Formula; Symmetry; Case; Theory; Remark; Result
hafnium titanium cobalt antimonide (Hf3Ti3CoSb2); P-62m; -; HSE06; -; mean density of states in a window of roughly ±0.4 eV centred on EF 0.551 states/eV per atom
magnesium vanadium chloride (MgV2Cl6); C2/m; 2D form, 1 layer; HSE06+D3(BJ); not the ground state; largest local magnetic moment (spin contribution) 2.643 μB
MnBr2; P63mc; neutral Br vacancy (site 2 of 2), 24-atom cell; r2SCAN+rVV10; -; "mean outward relaxation of the nearest neighbours around the defect 0.434 Å; largest displacement of a host atom 0.505 Å"
cobalt platinum selenide (CoPtSe4); C2/m; -; rev-vdW-DF2; -; enthalpy of formation -0.35 eV/atom
SrLaIn intermetallic; P63/mmc; (11-20)-oriented surface, 11.2 Å film; r2SCAN; -; work function 3.16 eV
Nb5Mo; C2/m; -; PBEsol; -; "lattice constant a 7.953 Å; b-axis lattice constant 4.575 Å; c-axis length 5.629 Å; volumetric mass density 9.089 g/cm3; avg. NN distance rNN 2.791 Å; average distance d_avg from Mo to the 8 nearest atoms 2.802 Å"
Sc5FeZn4; P4/mmm; (110) surface, 4.6 Å film; PBEsol+DMFT; -; "largest screened d-shell local moment in the paramagnetic phase 0.287 μB; max. d-shell μ_inst 1.776 μB; quasiparticle mass renormalisation 1.044"
yttrium hafnium nitride (YHf2N3); P-3m1; (11-20)-oriented surface, 9.7 Å film; r2SCAN; -; mean density of states in a window of roughly ±0.2 eV centred on EF 0.353 states/eV per atom
vanadium cobalt arsenide (VCoAs); -; film with its surfaces parallel to the (110) planes, about 8 Å thick (on the ordered crystal's own axes), with Ir for the outermost Co; PBEsol; -; "avg. NN distance rNN 2.355 Å; vertical distance between the top and bottom atoms 6.392 Å; nearest-neighbor distance between a substituted site and the rest of the film 2.365 Å"
VMo4 intermetallic; C2/m; -; LDA; doubtful: it includes the strain energy of another functional's geometry; enthalpy of formation -0.06 eV/atom
Al5PAsSb3; R3m; -; PBEsol; -; enthalpy of formation -0.22 eV/atom
TaSn4S6Se4; P3m1; Bi(Sn) (site 2 of 4), 1 in 12; r2SCAN; doubtful: it includes the strain energy of another functional's geometry; substitution energy E_sub 1.33 eV